[r2SCAN meta-GGA] KLiLa5MoTc4O18 in Pc, (010) surface: valence band maximum below the vacuum level = 3.94 eV
[r2SCAN+U] orthorhombic Fe₃BO₆ in Pnma, (101) facet: valence band maximum below the vacuum level = 6.93 eV
[r2SCAN meta-GGA] orthorhombic CsK₂LiGe₂Si₂ in Pnma, (001) facet: valence band maximum below the vacuum level = 2.40 eV
[r2SCAN meta-GGA] monoclinic Li₃CoH₆ in C2/m, (110) facet, without spin polarization: valence band maximum below the vacuum level = 4.98 eV
[r2SCAN meta-GGA] rhombohedral TiGeO₃ in R3̄, (0001) facet: valence band maximum below the vacuum level = 5.67 eV
[r2SCAN meta-GGA] trigonal Be₄Al₄C₅ in P3̄m1, (0001) facet: valence band maximum below the vacuum level = 3.70 eV
[r2SCAN+rVV10] α-tellurium dioxide, (101) facet: valence band maximum below the vacuum level = 6.38 eV
[r2SCAN+U] orthorhombic TiV₂O₄ in Imma, (120) facet: valence band maximum below the vacuum level = 3.01 eV
[r2SCAN meta-GGA] monoclinic Li₂Mn₂GeO₅ in P2₁, (100) facet: valence band maximum below the vacuum level = 3.61 eV
[r2SCAN meta-GGA] rhombohedral ScBe₄C₂N in R3m, (112̄0) facet: valence band maximum below the vacuum level = 3.95 eV
[r2SCAN meta-GGA] hexagonal magnesium tetraborate (MgB₄O₇) in P6₁22, (0001) facet: valence band maximum below the vacuum level = 8.08 eV
[r2SCAN meta-GGA] tetragonal CaCd₄O₅ in I4/m, (001) facet: valence band maximum below the vacuum level = 4.91 eV
[r2SCAN meta-GGA] InSnTe in R-3m, (0001) surface: valence band maximum below the vacuum level = 4.95 eV
[r2SCAN meta-GGA] monoclinic Ba₂Sr(BO₃)₂ in C2/m, (001) facet: valence band maximum below the vacuum level = 4.28 eV
[r2SCAN meta-GGA] trigonal Re₂TcO₆ in P3̄1m, (101̄1) facet: valence band maximum below the vacuum level = 5.14 eV
[r2SCAN+rVV10] rock salt tin monotelluride, (100) facet: valence band maximum below the vacuum level = 4.15 eV